With PBEsol, we obtain for RaSnCl3F3 (P1, triclinic) a mean electron effective mass of 0.58 electron masses.